First-principles data

[rev-vdW-DF2//r²SCAN+rVV10] InF3 (01-12) surface, ligand transfer F* + SiCl4 → Cl* + SiFCl3, which hands Cl to a top In atom (originally bonded to 6 F; already with 2 Cl in place of as many F), A = 1.17 nm² per surface cell (remark: not checked against measurements; other bonds change too): ΔE_rxn (separated reactants → separated products) = -0.20 eV, energy change from the separated reactants to the products as adsorbed, desorption not included = -0.83 eV, E_des of the gaseous product = 0.63 eV
[r²SCAN+rVV10//rev-vdW-DF2] breakdown of surface-bound AlH(CH3)2 to adsorbed AlH(CH3) and CH3 fragments on Al-terminated θ-CuAl2(001) precovered with 9.6 × 10¹⁴ Cl atoms/cm², lateral cell area: 1.46 nm² (remark: the same calculation in rev-vdW-DF2 missed its lab check on clean surfaces' barriers; the surface itself rearranges; the layer rearranges into a higher form than its reference, and a lower one may exist; the layer has a lower arrangement that the search missed; the barrier may be too high, as the path starts above the reactants' lowest state; may include a further rebuilding of the surface): activation energy from the adsorbed reactant = 1.28 eV
[DFT-r2SCAN] HfN (#225), under (110)[1-10] shear, all other stress components relaxed (remark: past the first instability in r2SCAN): strain normal to the shear plane at 10.5% shear strain = 1.9 %, strain normal to the shear plane at 14% shear strain = 3.9 %, strain normal to the shear plane at 16.2% shear strain = 5.2 %, strain normal to the shear plane at 17.5% shear strain = 6.0 %, strain normal to the shear plane at 19.2% shear strain = 7.1 %, strain normal to the shear plane at 21% shear strain = 8.0 %
[collision theory for hard spheres 5 Å across] the gas-phase insertion WCl5 + GeH2 → W(GeH2Cl)Cl4 (remark: not checked against measurements; no saddle was found, and the real rate may be far lower; may be far slower at low pressure): upper bound on log10 k_HPL at 100 °C (k in cm³/molecule/s) = -9.6, upper bound on log10 k_HPL at 200 °C (k in cm³/molecule/s) = -9.5, upper bound on log10 k_HPL at 300 °C (k in cm³/molecule/s) = -9.5, upper bound on log10 k_HPL at 400 °C (k in cm³/molecule/s) = -9.4
[r²SCAN+rVV10] hydroxylated α-Al2O3(0001) (15.3 bridging OH/nm²), surface O atom (bonded to H and 2 Al, and to Ga of the adsorbate; donating an H bond to O; 0.1 Å above the adsorbate-free surface's top heavy atom) beside intact adsorbed Ga(NMe2)3, adsorbate coverage of 0.73 per nm²: internuclear distance of the oxygen-hydrogen bond = 0.99 Å, min. O-Al bond distance = 1.91 Å, length of the longest oxygen–aluminum bond = 2.11 Å, O–Ga bond length to the adsorbate = 2.04 Å, d(H···O) of the donated H-bond = 1.78 Å
[BEEF-vdW on rev-vdW-DF2 geometries] bare Pt(111) substrate, ordered monolayer of the thiol C11H25NS (R-SH → RS* + ½ H2, R = 11-aminoundecyl), 3.75 molecules/nm², 1 per cell (remark: this kind of calculation missed its lab check; such changes were mostly too negative): ΔWF upon coating = -1.73 eV
[r²SCAN+rVV10] (101)-oriented alpha-cristobalite SiO2 with 4.9 Q3 Si-OH surface sites per nm², band of the O-H stretch of hydrogen-bonded OH bonded to Si (the lower in wavenumber of 2 such; one mode per cell) at the reacting site after the step Hf-O-H* + InMe3 → Hf-O-InMe2* + CH4 (earlier: HfCl4 binds at O-H and loses Cl as HCl, then H2O replaces the grafted group's Cl with OH, releasing HCl (three times)), A_cell = 1.6 nm² (remark: the product may have lower forms): mean length of the bonds involved in the stretch = 1.002 Å, Cartesian interatomic force constant along the bond = 32.1 eV/Å², H-bond length d(H···O) = 1.63 Å
[DFT (LDA)] perovskite SrTiO3 with 4 Sr replaced by Ba in a supercell of 8 formula units, one quasi-random cell, (110) film at 0% biaxial strain, space group Cc (remark: not checked against measurements; for one orientation of the dopants): calculated band-gap energy = 1.95 eV